DFT results

r2SCAN meta-GGA run on HfZrPd₂Cu₂Al₂ (space group P-4m2, no. 115) finished: wavelength (dip in reflectance) = 400 nm, reflectance (dip in reflectance) = 35 %